Formula, Space group, Theory, v_t (polycrystal) [km/s], Debye temperature from elastic constants [K]
orthorhombic SrAlGaS4 (strontium aluminum gallium sulfide), "I222, no. 23", PET-OMat-S (machine-learned potential), 2.608, 298.4